DFT results

## Cd2SiTe4 (I-42m)
vdW-DF3-opt2 results
E_f: -0.20 eV per atom